Simulation summary

## periclase (magnesia), gallium-hydrogen pair (Ga_{Mg}–H_{i}), charge +1, spin 1/2, about C4v symmetry, nucleus: Mg with 6 O at 2.04 to 2.20 Å and 1 H at 2.28 Å, 2.28 Å from the atom with the most spin, mean of 4 alike
PBEsol on HSE06 geometries results
remark: this charge is never the stable one
CQ(²⁵Mg): -3.90 MHz
Voronoi spin population of the atom: 0.000 electrons

## Br/Al(111) at a coverage of 4.8 atoms/nm², recoil ejection of Br from the surface, single trajectory, topmost Br bonded to 1 surface Al atom and given 3.912 eV of kinetic energy along the outward normal, 0.83 nm² supercell, T = 0 K
r²SCAN molecular dynamics results
rise in potential energy 194 fs into the simulation: 2.29 eV
rise in potential energy 271.92 fs into the simulation: 2.34 eV

## low quartz (silicon dioxide), aluminum-fluorine pair (Al_{Si}–F_{i}), N↑ − N↓ equivalent to 1 μB at q = +1 and 0 μB at q = 0
DFT (r2SCAN) results
remark: the same atoms are lower as another defect; one charge would lose its carrier to a band; depends on the cell's size; this method missed its lab check
(0/+) donor level above the valence band: -0.18 eV
(0/+) donor level below the conduction band: 6.79 eV

## initially clean anatase TiO2(001) after adsorption of 3.1 HBr/nm², 1.28 nm² surface cell
r²SCAN+rVV10 results
remark: a rebuilt layer, which a real surface needn't reach; the starting surface has a lower form
HOMO level of the slab's upper half relative to vacuum: -7.70 eV
LUMO level of the upper half of the slab relative to vacuum: -5.62 eV

## Si(OSiH3)(OH)2–CH3 + NH2O⁻(aq) (Si–C cleavage, low-k SiCOH cluster model), 3 additional explicit water molecules, 1 M etchant, direct pathway without an adduct, not the lowest path found
ωB97M-V/C-PCM//B3LYP-D4 results
remark: this method missed its lab check
Gibbs free energy barrier at 25 °C (largest rise from the reactants or any preceding minimum): 163.4 kJ mol⁻¹

## monoclinic ZrO2 (P21/c), Ta on Zr's site next to interstitial H, charge +1, spin 1/2, about C1 symmetry, nucleus: Ta with 7 O at 2.06 to 2.20 Å and 1 H at 2.36 Å, part of the defect and with the most spin
hybrid DFT (HSE06) results
remark: transition-metal guests' couplings missed their lab check; this charge is never the stable one; much of the isotropic part may be the PAW potential's error; the PAW potential made test molecules' isotropic parts too large; the orbital term is left out, and may be large; the isotropic part lacks core polarization; in a test radical the isotropic part was over 25% off the all-electron value
Fermi contact term of the ¹⁸¹Ta hyperfine coupling: -450 MHz

## SiO2/4H-SiC(11-20) structure after nitridation, Si atom (bonded to 1 H at 1.48 Å, 1 N at 1.77 Å and 2 C at 1.91 to 1.92 Å; 3.4 Å from the defect's centre; 0.7 Å into the 4H-SiC from the interface) at interstitial H (charge +1; at the interface) in a stack
PBEsol ΔSCF on HSE06 geometries results
remark: atoms' shifts narrowly missed their lab check; one small model of the interface; the frozen core made Si's shifts 12% too large in test molecules
XPS binding-energy shift of Si 2p from the same atom's defect-free value: 0.48 eV
initial-state contribution to the Si 2p core-level shift relative to the same atom without the defect: 0.49 eV
final-state term of ΔEB(Si 2p) relative to the same atom in the defect-free model: -0.01 eV

## SiMe3Cl adsorbed on bare Cu(110), coverage 0.93 per nm², intact
r²SCAN+rVV10 results
shortest bond from adsorbate Cl to surface Cu: 2.42 Å
largest Si-Cl bond length change upon adsorption: 0.050 Å

## α-Al2O3 (R-3c), Ir on Al's site, charge +1, spin 1/2, about C3 symmetry, nucleus: O with 3 Al at 1.88 to 2.07 Å and 1 Ir at 1.99 Å, 1.99 Å from the atom with the most spin, mean of 3 alike
r²SCAN on HSE06 geometries results
remark: in a test radical the isotropic part was over 25% off the all-electron value
isotropic part of the ¹⁷O hyperfine tensor: -4.76 MHz
anisotropic part b of the ¹⁷O hyperfine interaction (A∥ = a_iso + 2b): -6.03 MHz

## cubic cadmium(II) sulfide (F-43m, cubic), substitutional iridium on the cadmium site
DFT (r2SCAN) results
remark: the spin is unsure
unpaired electron number in the q = +3 state: 0.0
unpaired electron number in the q = +2 state: 1
unpaired electron number in the q = 0 state: 3
m_loc(Ir), q = +2, PAW-sphere projection: 0.49 μ_B
m_loc(Ir), q = 0, PAW-sphere projection: 1.80 μ_B

## intermediate in the aqueous oxidation of the Si-Ge bond of SiH(GeH3)(OH)-GeH3 (a cluster model of SiGe) by H2O2 with NH3, 3 further explicit waters, etchant at 1 mol/L, its parts already together, multistep oxidation; at this point: adduct
ωB97M-V/SMD//B3LYP-D4 results
Si–Ge(leaving group) Wiberg bond index: 0.92
IAO-derived charge of the silicon center: 0.84 e
partial charge on the leaving germanium from intrinsic atomic orbital analysis: 0.14 e

## thermal ALD of Mo on Mo(111) using MoCl5 and Si2H6, doses: 10 Pa for 2 s then 100 Pa for 10 s, with 5 s purges
a mean-field microkinetic model on r²SCAN+rVV10//rev-vdW-DF2 (worse than guessing on published processes) results
remark: this model missed its lab check; some by-products' volatility is assumed; etching; that may be false, as this functional puts deposition too far uphill
net Mo GPC at 200 °C: -0.61 atoms/nm²
net Mo GPC at 300 °C: -0.74 atoms/nm²
net Mo GPC at 400 °C: -0.50 atoms/nm²

## H2S-covered zinc-blende ZnS(110) (one molecule per topmost Zn, degree of dissociation into SH and H equal to 1/3), band of the rock of SH2 bonded to Zn (mixed with the wag of SH2 bonded to Zn; the higher in wavenumber of 2 such; one mode per cell) at the reacting site before the step S-H* + HfCl4 → S-HfCl3* + HCl, cell area 1.2 nm²
r²SCAN+rVV10 results
harmonic frequency ω: 675 cm⁻¹
harmonic wavenumber after deuteration (H → D): 482 cm⁻¹

## intermediate in the aqueous cleavage of the Si-Si bond of SiH2F-SiH3 (a cluster model of silicon) by HF with H3O⁺, 3 further explicit waters, etchant at 1 mol/L, its parts already together, associative path; at this point: adduct
B3LYP-D4/C-PCM results
interatomic distance r(Si-Si) for the bond to the departing group: 2.350 Å

## aqueous cleavage of the Si-O bond of Si(SiH3)3-OH (a cluster model of silicon) by acid hydrolysis with H3O⁺, 3 additional explicit water molecules, 1 M etchant, direct pathway without an adduct, not the lowest path found
ωB97M-V/SMD//B3LYP-D4 results
remark: this method missed its lab check; probably too high, as the hydronium must stay beside the bond
Gibbs free energy barrier at 25 °C (largest rise from the reactants or any preceding minimum): 74.6 kJ mol⁻¹

## clean GaP(110), etch step *PH + HF(g) → F (on 1 Ga) + *PH-H (HF splitting its H-F bond; once the site has reacted with 1 HF), 1.25 nm² surface cell
transition-state theory on rev-vdW-DF2//r²SCAN+rVV10 results
remark: not checked against measurements; a higher saddle may lie on the way
base-10 logarithm of the forward rate per unoccupied site in s⁻¹, from the gas at 1 Torr, 250 °C: 0.4
base-10 logarithm of the forward rate per unoccupied site in s⁻¹, from the gas at 1 Torr, 600 °C: 1.4
log10 of the unimolecular rate constant in s⁻¹ at 25 °C, adsorbed state to transition state: -6.8
log10 of the unimolecular rate constant in s⁻¹ at 250 °C, adsorbed state to transition state: 1.8
log10 of the unimolecular rate constant in s⁻¹ at 600 °C, adsorbed state to transition state: 6.4

## amorphous InGaZnO_x (In/Ga/Zn molar ratio 2/1/3), O atom (bonded to 3 In and 1 Ga at 1.88 to 2.37 Å), defect-free quenched configuration #4
DFT (r2SCAN) results
remark: such values missed their lab check; a learned potential made the glass; the sign means little, as η is near 1
C_Q (e²qQ/h) of ¹⁷O: 2.11 MHz
η (EFG): 0.94

## c-silicon, selenium-fluorine pair (Se_{Si}–F_{i}), charge 0, spin 1/2, about Cs symmetry, nucleus: Si with 4 Si at 2.34 to 2.36 Å, 5.79 Å from the atom with the most spin, mean of 2 alike
DD-PBE0 on HSE06 geometries results
remark: probably depends on the cell's size; sensitive to the k-mesh
Voronoi spin population of the atom: 0.004 electrons

## Sn–O scission reaction between HF and a water-solvated tin silicate cluster (SnF3-OSi(OH)3), 3 additional explicit H₂O, etchant at 1 mol L⁻¹, path starting with binding of the new group at the metal center
ωB97M-V/SMD//B3LYP-D4 results
remark: this method missed its lab check; includes the metal's uptake of water; the metal may hold too few waters; forms with a further bridge, which can be much lower, were left out
ΔG of the product complex vs. separated reactants (25 °C): -125.1 kJ mol⁻¹

## baddeleyite-type hafnium dioxide, substitutional lead on the hafnium site, charge -1, spin 1/2, about C1 symmetry, nucleus: O with 2 Hf at 1.99 to 2.08 Å and 1 Pb at 2.18 Å, 2.18 Å from the atom with the most spin
r²SCAN on HSE06 geometries results
remark: this charge is never the stable one
¹⁷O CQ: -2.50 MHz
Voronoi spin population of the atom: 0.094 electrons

## bare (111)-oriented nickel surface, ordered monolayer of the phosphonic acid C11H25O3P (R-PO(OH)2 → RPO3H* + ½ H2, R = undecyl), coverage 4.81 molecules nm⁻², 1 per surface cell
rev-vdW-DF2 results
remark: not checked against measurements
ΔE_rxn per molecule (vs uncoated surface + gas, negative if favourable): -2.33 eV
SAM formation energy per area vs the unfunctionalized surface and gas-phase precursor (favorable when negative): -11.2 eV/nm²
work function of the bare surface: 5.36 eV

## 4H-SiC (P63mc), Ti on Si's site next to interstitial O, 4H polytype, charge -1, spin 1/2, on the quasi-cubic site of Si, about Cs symmetry, nucleus: Si with 4 C at 1.84 to 1.91 Å, 2.97 Å from the atom with the most spin, mean of 2 alike
DD-PBE0 on HSE06 geometries results
remark: this charge is never the stable one; sensitive to the k-mesh; rough, as it's sensitive to the k-mesh; the isotropic part lacks core polarization
isotropic ²⁹Si hyperfine parameter A_iso: -7.29 MHz
²⁹Si anisotropic hyperfine parameter b (with A∥ = a + 2b): -2.05 MHz

## the intermediate in the aqueous cleavage of the Si-O bond of Si(CH3)(OH)2-OSi(OH)3 (a cluster model of a low-k organosilicate) by HF with H3PO4, 3 further explicit waters, etchant at 1 mol/L, its parts already together, associative path; at this point: adduct
B3LYP-D4/C-PCM results
Si-O bond distance (bond to the leaving group): 1.812 Å
length of the new Si-F bond: 1.754 Å
angle of the new bond relative to the bond to the leaving group: 173 deg

## subsurface interstitial N under the Rh(100) surface, the most weakly bound atom of an adsorbed layer of 5.2 N atoms/nm² (3 per cell), with the others left on the surface, most stable site up to 2.15 Å deep
rev-vdW-DF2 results
frozen-host frequency of the lowest-lying of the three vibrational modes of the nitrogen atom: 500 cm⁻¹
wavenumber ν̃ of the second highest of three localised nitrogen vibrations in a static lattice: 591 cm⁻¹
ν_max(N) (highest of 3 modes, fixed host): 685 cm⁻¹